Task: estimate the r2SCAN+rVV10 result for the (101̄2) surface plane of Mo₂CuN₃ [P6̄m2].
Answer: surface energy σ 2.64 J m⁻²